Computed values

Within DFT (PBEsol), Zn<sub>4</sub>SSe<sub>3</sub> (space group Cm) is found to have a V/N of 22 Å³ per atom.